DFT results

CAM-B3LYP+SOC gives tetragonal Cu2MgSe4Sn (space group I-4) a calculated gap between filled and empty levels of 3.630 eV. GGA-PBEsol gives P substituting for Te (site 2 of 4) in orthorhombic Cd5Hg3Se2Te6 (space group Pmm2) (1 in 12) a calculated gap between filled and empty levels of 0.000 eV. optPBE-vdW gives Zn substituting for In (next to 3 As and 1 Sb) in In8As7Sb (space group I-42m) (1 in 16) a calculated gap between filled and empty levels of 0.000 eV. TM predicts that HgZn3Se2Te2 (space group R3m) has a calculated gap between filled and empty levels of 0.000 eV. r²SCAN predicts that Sn8Ge2S9Se (space group P1) (remark: doubtful: the k-points may have missed a band edge, or a crossing of bands) has a calculated gap between filled and empty levels of 0.155 eV. HSE predicts that monoclinic Ge2La6Se3Si (space group C2/m) has a calculated gap between filled and empty levels of 0.000 eV. LDA gives Pb substituting for B (4-fold site) in orthorhombic B4Mg (space group Pnma) (1 in 32) a calculated gap between filled and empty levels of 0.000 eV. BEEF-vdW predicts that Sb substituting for Sn (site 3 of 5) in CdSn5O6 (space group P1) (1 in 15) has a calculated gap between filled and empty levels of 0.000 eV. HSE gives the neutral Cd vacancy in rhombohedral CdHg3S2Te2 (space group R3m) (32-atom cell) a calculated gap between filled and empty levels of 0.000 eV. HSE predicts that Cd substituting for Ru in TiSi2-type Al2Ru (1 in 8) has a calculated gap between filled and empty levels of 0.000 eV. GGA-PBEsol predicts that Sb substituting for S (5-fold site) in SrSnS3 (space group Cmcm) (1 in 18) (remark: doubtful: it relaxed to a cell whose proportions differ from the given one's by over 8%) has a calculated gap between filled and empty levels of 0.000 eV. GGA-PBEsol gives the neutral Hg vacancy (site 3 of 3) in orthorhombic Cd2Hg3S3Se2 (space group Imm2) (30-atom cell) a calculated gap between filled and empty levels of 0.000 eV. vdW-DF-cx predicts that Te substituting for P in orthorhombic As5P (space group Aem2) (1 in 6) has a calculated gap between filled and empty levels of 0.000 eV. HLE17 gives a neutral H interstitial defect in tetragonal BPSe4 (space group I-4) (30-atom cell) a calculated gap between filled and empty levels of 0.597 eV. vdW-DF2 gives the neutral Si vacancy (site 6 of 6) in orthorhombic Ge3Si6Sn (space group Imm2) (30-atom cell) (remark: doubtful: a label or description may not fit the structure that was computed) a calculated gap between filled and empty levels of 0.000 eV. GGA-PBEsol gives neutral antisite Ge on the Te sublattice (site 1 of 5) in trigonal Ge2SSn4Te5 (space group P3m1) (36-atom cell) a calculated gap between filled and empty levels of 0.000 eV.